Simulation summary

When aqueous complex formation ([Cd(NH2OH)(H2O)5]^2+ + NH2OH = [Cd(NH2OH)2(H2O)5]^2+) (ligand, in any protonation state: hydroxylamine) is calculated with DLPNO-CCSD(T)/CBS//B3LYP-D4 plus ωB97M-V/SMD solvation with no outer waters (remark: the same calculation in ωB97M-V/SMD missed its lab check; the method's mean absolute error on like measurements is 9.5 log units), the common logarithm of the equilibrium binding constant at 25 °C is -1.8. We ran ωB97M-V/SMD//B3LYP-D4 with no outer waters on the ligand exchange reaction [Hg(H2O)6]²⁺ + NH2OH → [Hg(NH2OH)(H2O)5]²⁺ + H2O in water (ligand, in any protonation state: hydroxylamine) (remark: this method missed its lab check; the method's mean absolute error on like measurements is 8.1 log units) and found that its common logarithm of the equilibrium binding constant at 25 °C is 5.5 and its ΔrG⦵(25 °C) is -31.3 kJ/mol. We ran DLPNO-CCSD(T)/CBS//B3LYP-D4 plus ωB97M-V/SMD solvation with no outer waters on the aqueous equilibrium [Ir(H2O)6]³⁺ + Cl⁻ ⇌ [IrCl(H2O)5]²⁺ + H2O (remark: the same calculation in ωB97M-V/SMD missed its lab check; the method's mean absolute error on like measurements is 9.5 log units; a structure keeps a stray imaginary mode) and found that its common logarithm of the equilibrium binding constant at 25 °C is 18.9. When the formation of [Ru(NH2OH)(H2O)5]³⁺ from [Ru(H2O)6]³⁺ and NH2OH in water with loss of H2O (ligand, in any protonation state: hydroxylamine) is calculated with r²SCAN-D4/SMD//B3LYP-D4 with 12 explicit outer waters (remark: the same calculation in ωB97M-V/SMD missed its lab check; the method's mean absolute error on like measurements is 1.9 log units), the common logarithm of the equilibrium binding constant at 25 °C is 8.6. We ran r²SCAN-D4/SMD//B3LYP-D4 with no outer waters on [ZrF3(H2O)5]⁺ + F⁻ ⇌ [ZrF4(H2O)4] + H2O in water (remark: the same calculation in ωB97M-V/SMD missed its lab check; the method's mean absolute error on like measurements is 8.8 log units) and found that its common logarithm of the equilibrium binding constant at 25 °C is 22.8. When the aqueous equilibrium [Ni(NH3)4(H2O)2]²⁺ + NH3 ⇌ [Ni(NH3)5(H2O)]²⁺ + H2O is calculated with r²SCAN-D4/SMD//B3LYP-D4 with no outer waters (remark: the same calculation in ωB97M-V/SMD missed its lab check; the method's mean absolute error on like measurements is 8.8 log units), the common logarithm of the equilibrium binding constant at 25 °C is 3.5. We ran ωB97M-V/SMD//B3LYP-D4 with 12 explicit outer waters plus a DLPNO-CCSD(T) correction found without them on the reaction [IrCl4(H2O)2]⁻ + Cl⁻ ⇌ [IrCl5(H2O)]²⁻ + H2O in aqueous solution (remark: the same calculation in ωB97M-V/SMD missed its lab check; the method's mean absolute error on like measurements is 2.3 log units) and found that its common logarithm of the equilibrium binding constant at 25 °C is -0.9. When the formation of [Hg(NH3)2(H2O)3]²⁺ from [Hg(NH3)(H2O)5]²⁺ and NH3 with release of 2 H2O in aqueous solution is calculated with LC-ωPBE-D3(BJ)/SMD//B3LYP-D4 with no outer waters (remark: the same calculation in ωB97M-V/SMD missed its lab check; the method's mean absolute error on like measurements is 8.8 log units), the common logarithm of the equilibrium binding constant at 25 °C is 14.6. When [Zn(H2O)6]²⁺ + HO2⁻ = [Zn(HO2)(H2O)5]⁺ + H2O (aqueous) (ligand, in any protonation state: peroxide) is calculated with r²SCAN-D4/SMD//B3LYP-D4 with 12 explicit outer waters (remark: the same calculation in ωB97M-V/SMD missed its lab check; the method's mean absolute error on like measurements is 1.9 log units), the common logarithm of the equilibrium binding constant at 25 °C is 4.0. When the aqueous equilibrium [Ce(H2O)9]⁴⁺ + F⁻ ⇌ [CeF(H2O)7]³⁺ + 2 H2O is calculated with r²SCAN-D4/SMD//B3LYP-D4 with no outer waters (remark: the same calculation in ωB97M-V/SMD missed its lab check; the method's mean absolute error on like measurements is 8.8 log units), the common logarithm of the equilibrium binding constant at 25 °C is 29.0. We ran ωB97M-V/SMD//B3LYP-D4 with 12 explicit outer waters on the ligand exchange reaction [Mn(H2O)6]²⁺ + NH2OH → [Mn(NH2OH)(H2O)5]²⁺ + H2O in water (ligand, in any protonation state: hydroxylamine) (remark: this method missed its lab check; the method's mean absolute error on like measurements is 1.8 log units) and found that its common logarithm of the equilibrium binding constant at 25 °C is 1.8 and its ΔrG⦵(25 °C) is -10.2 kJ/mol. We ran DLPNO-CCSD(T)/CBS//B3LYP-D4 plus ωB97M-V/SMD solvation with no outer waters on aqueous complex formation ([Zn(NH3)4]^2+ + NH3 = [Zn(NH3)5]^2+) (remark: the same calculation in ωB97M-V/SMD missed its lab check; the method's mean absolute error on like measurements is 9.5 log units) and found that its common logarithm of the equilibrium binding constant at 25 °C is -2.7. When the aqueous complexation reaction [Fe(H2O)6]³⁺ + C2H2N3⁻ = [Fe(C2H3N3)(OH)(H2O)4]²⁺ + H2O (ligand, in any protonation state: 1,2,4-triazole) is calculated with PBE0-D3(BJ)/SMD//B3LYP-D4 with 12 explicit outer waters (remark: the same calculation in ωB97M-V/SMD missed its lab check; the method's mean absolute error on like measurements is 2.2 log units), the common logarithm of the equilibrium binding constant at 25 °C is 8.1. We ran LC-ωPBE-D3(BJ)/SMD//B3LYP-D4 with no outer waters on the aqueous complexation reaction [Au(H2O)4]³⁺ + C2H2N3⁻ = [Au(C2H3N3)(OH)(H2O)2]²⁺ + H2O (ligand, in any protonation state: 1,2,4-triazole) (remark: the same calculation in ωB97M-V/SMD missed its lab check; the method's mean absolute error on like measurements is 8.8 log units) and found that its common logarithm of the equilibrium binding constant at 25 °C is 48.8. When the aqueous complexation reaction [Ru(H2O)6]³⁺ + C2H3N4⁻ = [Ru(C2H4N4)(OH)(H2O)4]²⁺ + H2O (ligand, in any protonation state: 3-amino-1,2,4-triazole) is calculated with r²SCAN-D4/SMD//B3LYP-D4 with 12 explicit outer waters (remark: the same calculation in ωB97M-V/SMD missed its lab check; the method's mean absolute error on like measurements is 1.9 log units), the common logarithm of the equilibrium binding constant at 25 °C is 19.2. When the conversion of [Ni(H2O)6]²⁺ to the neutral complex [Ni(C4H4O6)(H2O)5] in aqueous solution by uptake of C4H4O6²⁻ and loss of H2O (ligand, in any protonation state: L-tartrate) is calculated with ωB97M-V/SMD//B3LYP-D4 with no outer waters (remark: this method missed its lab check; the method's mean absolute error on like measurements is 8.1 log units), the common logarithm of the equilibrium binding constant at 25 °C is 10.2 and the ΔrG⦵(25 °C) is -58.1 kJ/mol.